Computed values

Q: What does GGA-PBEsol give for Pb substituting for Sc (site 1 of 2) in YSc4AlN6 [Pmmm] (1 in 8)?
A: The calculated ε(lowest unoccupied) − ε(highest occupied) is 0.000 eV.

Task: estimate the PBEsol+D3 result for a neutral Se-on-Te antisite (site 1 of 2) in In3GaTe2Se2 [R3m] (32-atom cell).
Answer: calculated ε(lowest unoccupied) − ε(highest occupied) 0.152 eV

Q: What does HSE06 give for In$_{3}$Al$_{3}$N$_{4}$P$_{2}$ [P1]?
A: The calculated ε(lowest unoccupied) − ε(highest occupied) is 0.031 eV.

Task: estimate the DD-r2SCANH result for the P$_\text{Mo}$ defect (4-fold site) in β′-MoO$_{3}$ (1/8 substitution).
Answer: calculated ε(lowest unoccupied) − ε(highest occupied) 2.474 eV, total magnetic moment per cell 1 μ_B and maximum spin magnetic moment on a single atom 0.595 μ_B

Task: estimate the DSH result for Ba$_{2}$CuF$_{6}$ [Cmce].
Answer: calculated ε(lowest unoccupied) − ε(highest occupied) 9.621 eV and maximum spin magnetic moment on a single atom 0.907 μ_B

Task: estimate the r2SCAN+SOC result for Pb10S9Se [C2/m].
Answer: calculated ε(lowest unoccupied) − ε(highest occupied) 0.166 eV

Task: estimate the r2SCAN+D3(BJ) result for Re substituting for Mo (next to 3 S and 3 Se) in MoSSe [P3m1] (1 in 12).
Answer: calculated ε(lowest unoccupied) − ε(highest occupied) 0.000 eV

Q: What does GGA-PBEsol give for Pb substituting for Mg in Mg3N2 [Ia-3] (1 in 24)?
A: The calculated ε(lowest unoccupied) − ε(highest occupied) is 0.511 eV.